First-principles data

With GGA-PBEsol, we obtain for intergranular diffusion of Cu along the Σ5 (310)[001] symmetrical tilt boundary in fcc Al (remark: the same calculation in r2SCAN missed its lab check) a relative energy of substitutional Cu, referenced to the most stable Cu state there of 0.19 eV, a ΔE(Cu_Al–V_Al) vs. the lowest-energy Cu configuration there of 0.57 eV and a relative energy of the Cu interstitial or interstitialcy, referenced to the most stable Cu state there of 0.00 eV.